Simulation summary

antipolar orthorhombic (Pbca) HfO2 with Zr on 75% of the cation sites, with the dopants filling adjacent cation planes in turn, normal to the polar phase's a axis, Zr$_{24}$Hf$_8$O$_{64}$ cell at its equilibrium lattice parameters by HSE06 on r2SCAN+rVV10 geometries → calculated band gap (counting any defect levels) 5.55 eV
Pca2₁ ZrO$_2$ with 6.25% Sc on cation sites, compensated by vacancies on 1.56% of O sites, (001) growth plane, +2% biaxial strain, disorder represented by a single quasi-random Zr$_{30}$Sc$_2$O$_{63}$ supercell by LDA (remark: not checked against measurements) → calculated band gap (counting any defect levels) 3.36 eV
layered hexagonal (held flat) Al0.67Sc0.33N with Gd on 8.33% of the cation sites, stress-free, one quasi-random Al28Sc16Gd4N48 cell by HSE06 on r2SCAN+rVV10 geometries (remark: this method missed its lab check; 4f levels left out) → calculated band gap (counting any defect levels) 2.25 eV
stack of α-In2Se3-type Ga2Se3 (fourfold side down), α-In2Se3-type Ga2Se3 (fourfold side up) and α-In2Se3-type Ga2Se3 (fourfold side down) (bottom to top) in AbBcA BcAaB AbBcA stacking, anion positions in capital letters, lowest atomic plane first by r2SCAN+rVV10 (remark: not checked against measurements) → calculated band gap 1.21 eV